{"formula": "A-type lanthanum sesquioxide", "case": "vacancy-vacancy pair (Vac_O–Vac_O), charge +1, spin 1/2, on the O site with 6 La at a mean 2.73 Å and the O site with 4 La at a mean 2.39 Å, about Cs symmetry, nucleus: La with 6 O at 2.32 to 2.76 Å, 6.82 Å from the atom with the most spin, mean of 2 alike", "xc": "HSE06 hybrid DFT", "remark": "hardly checked against measurements for such a metal; the orbital term is left out, and may be large; the isotropic part lacks core polarization", "isotropic ¹³⁹La hyperfine coupling a [MHz]": 110, "axial ¹³⁹La hyperfine coupling b (A∥ = a + 2b) [MHz]": 15.7}
{"formula": "monoclinic hafnium(IV) oxide", "sg": "P2₁/c", "case": "La-vacancy pair (La_Hf–Vac_O), charge 0, spin 1/2, on the O site with 3 Hf at a mean 2.08 Å, about C1 symmetry, nucleus: La with 7 O at 2.23 to 3.13 Å, part of the defect, 3.74 Å from the atom with the most spin", "xc": "HSE06 hybrid DFT", "remark": "hardly checked against measurements for such a metal; the isotropic part lacks core polarization", "isotropic ¹³⁹La hyperfine coupling a [MHz]": 393, "axial ¹³⁹La hyperfine coupling b (A∥ = a + 2b) [MHz]": 43.6}
{"formula": "HfZrO₄ (hafnium zirconate)", "sg": "Pc", "case": "substitutional La impurity at the Hf site (La_Hf), polar orthorhombic phase, Hf and Zr in alternate (001) planes, charge +1, spin 1, about C1 symmetry, nucleus: La with 8 O at 2.29 to 3.04 Å, part of the defect, 4.7 Å from the atom with the most spin", "xc": "DD-PBE0 on HSE06 geometries", "remark": "a lower, rearranged state exists; the defect's images may have set the spin's place; the isotropic part lacks core polarization", "isotropic ¹³⁹La hyperfine coupling a [MHz]": 67.2, "axial ¹³⁹La hyperfine coupling b (A∥ = a + 2b) [MHz]": 21.8}